Relaxed structures from a DFT study of CF3 adsorbed on Ir(100)

They can include metastable forms and reference structures, such as a clean host or a free molecule. Learned potentials proposed many of the starting structures, and made any amorphous part.

A slab (CF3Ir80), relaxed in rev-vdW-DF2 with the first 48 atoms held:
84
Lattice="10.9144 0 0 0 10.9144 0 0 0 25" pbc="T T F"
Ir 0 0 6
Ir 2.729 0 6
Ir 5.457 0 6
Ir 8.186 0 6
Ir 0 2.729 6
Ir 2.729 2.729 6
Ir 5.457 2.729 6
Ir 8.186 2.729 6
Ir 0 5.457 6
Ir 2.729 5.457 6
Ir 5.457 5.457 6
Ir 8.186 5.457 6
Ir 0 8.186 6
Ir 2.729 8.186 6
Ir 5.457 8.186 6
Ir 8.186 8.186 6
Ir 1.364 1.364 7.929
Ir 4.093 1.364 7.929
Ir 6.822 1.364 7.929
Ir 9.55 1.364 7.929
Ir 1.364 4.093 7.929
Ir 4.093 4.093 7.929
Ir 6.822 4.093 7.929
Ir 9.55 4.093 7.929
Ir 1.364 6.822 7.929
Ir 4.093 6.822 7.929
Ir 6.822 6.822 7.929
Ir 9.55 6.822 7.929
Ir 1.364 9.55 7.929
Ir 4.093 9.55 7.929
Ir 6.822 9.55 7.929
Ir 9.55 9.55 7.929
Ir 0 0 9.859
Ir 2.729 0 9.859
Ir 5.457 0 9.859
Ir 8.186 0 9.859
Ir 0 2.729 9.859
Ir 2.729 2.729 9.859
Ir 5.457 2.729 9.859
Ir 8.186 2.729 9.859
Ir 0 5.457 9.859
Ir 2.729 5.457 9.859
Ir 5.457 5.457 9.859
Ir 8.186 5.457 9.859
Ir 0 8.186 9.859
Ir 2.729 8.186 9.859
Ir 5.457 8.186 9.859
Ir 8.186 8.186 9.859
Ir 1.365 1.367 11.818
Ir 4.093 1.367 11.818
Ir 6.823 1.363 11.815
Ir 9.548 1.362 11.815
Ir 1.368 4.096 11.833
Ir 4.09 4.096 11.833
Ir 6.818 4.092 11.817
Ir 9.553 4.093 11.818
Ir 1.367 6.818 11.833
Ir 4.09 6.819 11.832
Ir 6.819 6.822 11.817
Ir 9.552 6.821 11.818
Ir 1.363 9.547 11.817
Ir 4.093 9.548 11.817
Ir 6.823 9.551 11.815
Ir 9.548 9.551 11.815
Ir 0 0 13.638
Ir 5.457 0 13.638
Ir 8.185 0 13.638
Ir 2.726 2.71 13.641
Ir 5.464 2.723 13.637
Ir 8.186 2.729 13.638
Ir 10.908 2.722 13.637
Ir 5.471 5.455 13.639
Ir 8.183 5.457 13.636
Ir 10.896 5.455 13.64
Ir 2.726 8.199 13.639
Ir 5.463 8.192 13.637
Ir 8.186 8.186 13.638
Ir 10.908 8.192 13.637
Ir 2.728 10.912 13.636
Ir 2.729 5.458 13.734
C 2.711 5.439 15.819
F 3.007 4.208 16.341
F 1.491 5.776 16.343
F 3.606 6.304 16.377

A slab (CF3Ir80), relaxed in rev-vdW-DF2 with the first 48 atoms held:
84
Lattice="10.9144 0 0 0 10.9144 0 0 0 25" pbc="T T F"
Ir 0 0 6
Ir 2.729 0 6
Ir 5.457 0 6
Ir 8.186 0 6
Ir 0 2.729 6
Ir 2.729 2.729 6
Ir 5.457 2.729 6
Ir 8.186 2.729 6
Ir 0 5.457 6
Ir 2.729 5.457 6
Ir 5.457 5.457 6
Ir 8.186 5.457 6
Ir 0 8.186 6
Ir 2.729 8.186 6
Ir 5.457 8.186 6
Ir 8.186 8.186 6
Ir 1.364 1.364 7.929
Ir 4.093 1.364 7.929
Ir 6.822 1.364 7.929
Ir 9.55 1.364 7.929
Ir 1.364 4.093 7.929
Ir 4.093 4.093 7.929
Ir 6.822 4.093 7.929
Ir 9.55 4.093 7.929
Ir 1.364 6.822 7.929
Ir 4.093 6.822 7.929
Ir 6.822 6.822 7.929
Ir 9.55 6.822 7.929
Ir 1.364 9.55 7.929
Ir 4.093 9.55 7.929
Ir 6.822 9.55 7.929
Ir 9.55 9.55 7.929
Ir 0 0 9.859
Ir 2.729 0 9.859
Ir 5.457 0 9.859
Ir 8.186 0 9.859
Ir 0 2.729 9.859
Ir 2.729 2.729 9.859
Ir 5.457 2.729 9.859
Ir 8.186 2.729 9.859
Ir 0 5.457 9.859
Ir 2.729 5.457 9.859
Ir 5.457 5.457 9.859
Ir 8.186 5.457 9.859
Ir 0 8.186 9.859
Ir 2.729 8.186 9.859
Ir 5.457 8.186 9.859
Ir 8.186 8.186 9.859
Ir 1.365 1.364 11.816
Ir 4.095 1.364 11.831
Ir 6.819 1.364 11.826
Ir 9.549 1.364 11.815
Ir 1.367 4.092 11.819
Ir 4.094 4.091 11.821
Ir 6.819 4.088 11.823
Ir 9.55 4.095 11.817
Ir 1.363 6.822 11.818
Ir 4.092 6.822 11.816
Ir 6.823 6.821 11.817
Ir 9.551 6.821 11.82
Ir 9.55 9.548 11.817
Ir 1.367 9.551 11.819
Ir 4.094 9.552 11.821
Ir 6.819 9.555 11.823
Ir 8.194 0 13.64
Ir 10.913 0.001 13.638
Ir 2.717 2.734 13.641
Ir 8.194 2.729 13.64
Ir 10.913 2.728 13.638
Ir 0 5.457 13.64
Ir 2.729 5.46 13.641
Ir 5.457 5.465 13.638
Ir 8.186 5.457 13.641
Ir 0 8.186 13.64
Ir 2.729 8.183 13.641
Ir 5.457 8.178 13.638
Ir 8.186 8.186 13.641
Ir 2.717 10.909 13.641
Ir 5.462 2.748 13.658
Ir 5.463 10.895 13.658
F 5.368 0.272 16.347
F 5.348 2.459 16.35
F 3.484 1.348 16.598
C 4.786 1.36 16.903
